DFT results

With r2SCAN+rVV10, we obtain for the cubic ruthenium aluminide (100)/tetragonal AlGaAs₂(100) [zincblende (110)] interface (remark: this method failed a lab check: work of separation) an interfacial work of separation of 4.02 J m-2.
With r2SCAN+rVV10, we obtain for Fm-3m TbTe(100) on P-4m2 Ga2AsP(100) [zincblende (110)] a minimum interfacial distance of 2.70 angstrom and a dipole-induced potential shift at the interface of -1.12 eV.
With r2SCAN+rVV10, we obtain for the trigonal GST(0001)/trigonal praseodymium(III) oxide (01-11) interface an interfacial work of separation of 0.40 J m-2, a minimum interfacial distance of 3.14 angstrom and a dipole-induced potential shift at the interface of 0.15 eV.
Calculations on CoPb on amorphous ZrO2 with r2SCAN with HSE06 band edges (remark: a learned potential made the glass; doubtful) yield a hole injection barrier of 3.741 eV.
With r2SCAN+rVV10, we obtain for the tetragonal AgLaOS(001)/cubic rubidium iodide (100) interface an interfacial work of separation of 0.44 J m-2, a minimum interfacial distance of 2.82 angstrom and a dipole-induced potential shift at the interface of 0.93 eV.
With HSE06 with spin–orbit coupling, we obtain for the In₀.₉₃₇₅Ga₀.₀₆₂₅As–AlAs₀.₁₂₅Sb₀.₈₇₅ heterointerface, pseudomorphic on GaSb(001) a conduction band step from In₀.₉₃₇₅Ga₀.₀₆₂₅As to AlAs₀.₁₂₅Sb₀.₈₇₅ of 1.380 eV, a valence band step from AlAs₀.₁₂₅Sb₀.₈₇₅ to In₀.₉₃₇₅Ga₀.₀₆₂₅As of -0.112 eV, a calculated Eg(In₀.₉₃₇₅Ga₀.₀₆₂₅As) of 0.241 eV and a calculated Eg(AlAs₀.₁₂₅Sb₀.₈₇₅) of 1.508 eV.
With r²SCAN, we obtain for NbAu2 on diamond(111) an interfacial energy of 3.70 J m-2.
With r2SCAN+rVV10, we obtain for Cmcm Pd3Te2(010) on I4/mmm In(101) an interfacial work of separation of 1.71 J m-2, a minimum interfacial distance of 2.60 angstrom and a contact potential difference of 0.80 eV.
With r2SCAN+rVV10, we obtain for P63/mmc InGaO3(11-20) on P-4m2 InGaP2(100) [zincblende (110)] an interfacial work of separation of 1.15 J m-2, a minimum interfacial distance of 2.05 angstrom and a dipole-induced potential shift at the interface of -0.80 eV.
With r2SCAN with hybrid band edges, we obtain for the a-Ta₀.₉Be₀.₁O₂.₃₅/ML molybdenum disulfide insulator-semiconductor interface (remark: a learned potential made the glass; this method failed its lab check) a conduction band step from MoS₂ to Ta₀.₉Be₀.₁O₂.₃₅ of 1.167 eV and a valence band step from Ta₀.₉Be₀.₁O₂.₃₅ to MoS₂ of 2.209 eV.
Calculations on the zirconium carbide/zinc oxide (10-10) interface with r2SCAN with HSE06 band edges (remark: this method failed its lab check) yield an electron injection barrier of -0.04 eV and a hole injection barrier of 2.54 eV.
With r2SCAN+rVV10 with HSE06 band edges, we obtain for the niobium disulfide/ML α-In₂Se₃ (tetrahedral indium down) junction (remark: this method failed a lab check: a barrier's change between two contacts, against spectra) an electron injection barrier of 1.34 eV and a hole injection barrier of 0.198 eV.